First-principles data

According to detailed balance with unit sticking on optB88-vdW//rev-vdW-DF2, surface-bound AlH<sub>2</sub>(CH<sub>3</sub>) on aluminum-terminated NiAl(100) (remark: the same calculation in rev-vdW-DF2 missed its lab check on binding energies) has a log10 k<sub>des</sub>(200 °C) in s⁻¹ of -11.3, a log10 k<sub>des</sub>(300 °C) in s⁻¹ of -6.4 and a log10 k<sub>des</sub>(400 °C) in s⁻¹ of -3.0.